Calculated properties

[r2SCAN] tetragonal Mn3Co4Pd [P-4m2] (remark: doubtful: two programs disagree under PBEsol): mean density of states in a window of roughly ±0.2 eV centred on EF = 0.416 states/eV per atom, near-EF spin polarization = -43.35 %
[SCAN+rVV10] cubic IrAl2 [Fm-3m]: mean density of states in a window of roughly ±0.2 eV centred on EF = 0.393 states/eV per atom, Fermi velocity averaged over the Fermi surface = 8.920 10⁵ m/s
[WC] CsCl-type AgCd, (001) plane strained biaxially by +1.5%: mean density of states in a window of roughly ±0.2 eV centred on EF = 0.253 states/eV per atom, Fermi velocity averaged over the Fermi surface = 15.17 10⁵ m/s, mean in-plane stress (negative in compression) = 0.085 GPa
[WC] orthorhombic In2GaP2As [Immm], at p = 20 GPa: mean density of states in a window of roughly ±0.2 eV centred on EF = 0.443 states/eV per atom
[LDA] orthorhombic Ti2Cu3Ag3 [Pmm2], +2.4% (001) biaxial strain, out-of-plane dimension fixed: mean density of states in a window of roughly ±0.2 eV centred on EF = 0.758 states/eV per atom
[PBEsol] orthorhombic W5V3 [Cmmm] (remark: doubtful): mean density of states in a window of roughly ±0.2 eV centred on EF = 0.566 states/eV per atom
[PBEsol] hexagonal PrNi5 [P6/mmm], (0001) plane strained biaxially by +1.6% (remark: doubtful: the cells may differ in a second way, such as a distortion that only some of them made, so their differences needn't come from the stated change): mean density of states in a window of roughly ±0.2 eV centred on EF = 2.148 states/eV per atom
[PBEsol] monoclinic Sr2Cu2SnSe5 [C2/m]: mean density of states in a window of roughly ±0.2 eV centred on EF = 0.289 states/eV per atom
[PBEsol] rhombohedral Co3Al2 [R-3m], uniaxial [0001] strain of +0.8%: mean density of states in a window of roughly ±0.2 eV centred on EF = 1.103 states/eV per atom, near-EF spin polarization = -68.18 %, maximum local spin moment = 0.904 μB, energy difference ΔE with respect to the unstrained lattice = 0.603 meV/atom, σ_uniaxial (tensile > 0) = 2.109 GPa
[HSE06] tetragonal BaAg2SbSi [I4mm], lattice fixed to that of BaAg2GeSi: mean density of states in a window of roughly ±0.2 eV centred on EF = 0.229 states/eV per atom
[r2SCAN] trigonal SnHg2STe2 [P-3m1]: mean density of states in a window of roughly ±0.2 eV centred on EF = 0.279 states/eV per atom
[HSE03] Co3Al [P4/mmm]: mean density of states in a window of roughly ±0.2 eV centred on EF = 0.283 states/eV per atom, near-EF spin polarization = -7.95 %, maximum local spin moment = 2.241 μB
[BEEF-vdW] orthorhombic La4CoBi2 [Cmmm]: mean density of states in a window of roughly ±0.2 eV centred on EF = 0.834 states/eV per atom, ΔE relative to I4/mmm = 38.26 meV/atom
[PBEsol+SOC] tetragonal CdMnSi [P4/nmm] (remark: not the ground state): mean density of states in a window of roughly ±0.2 eV centred on EF = 0.755 states/eV per atom, maximum local spin moment = 2.232 μB, largest orbital moment magnitude on any atom = 0.017 μB
[MS-PBEl] tetragonal BaLuCuFeO5 [P4mm], uniaxial [110] strain of -0.75% (remark: not the ground state): mean density of states in a window of roughly ±0.2 eV centred on EF = 0.125 states/eV per atom, near-EF spin polarization = 15.48 %, maximum local spin moment = 3.968 μB
[PBEsol] tetragonal Sr2RhCdN [P4/mmm]: mean density of states in a window of roughly ±0.2 eV centred on EF = 0.395 states/eV per atom